Simulation summary

SiMe4 adsorbed on hydroxylated hexagonal La2O3(0001), with 10.0 OH per nm² (coverage 0.83 per nm², intact) was studied in r2SCAN+rVV10 (remark: one of several forms of this termination; the surface is metastable, as it has a lower form), where its shortest nonbonded distance from adsorbate H to surface La equals 3.09 Å.